With MACE-MPA-0 (machine-learned potential), we obtain for SrFe2PbO6 in P4/mmm (at 4 GPa) a volume of 12.0 Å³/atom.